Computed values

formula  space group  method  result
the Σ3 (112)[1-10] symmetric tilt grain boundary in bcc Ta  -  r2SCAN  nearest-neighbor Ta-Ta distance 2.81 Å
C36 TaZn2  No. 194  rev-vdW-DF2  nearest-neighbor Ta-Ta distance 2.956 Å; minimum Ta-Zn distance 2.911 Å; nearest-neighbor Zn-Zn distance 2.415 Å